First-principles data

MACE-MPA-0 (machine-learned potential) gives monoclinic indium germanate an energy of formation of -1.79 eV/atom. DFT (r2SCAN) predicts that Pt (space group R-3m) (-2% biaxial strain in the (0001) plane) has a strain normal to the (0001) plane of 2.260 %. hybrid DFT (HSE06) predicts that CaPb3Ge2O8 (space group C2) (+0.5% uniaxial strain along [010]) has a longest distance from Ca to its first shell of neighbours of 2.516 Å and a mean transverse strain of -0.058 %. AM05 predicts that BaSP2O8 (space group C2/m, no. 12) has a volume of 13.4 Å³/atom.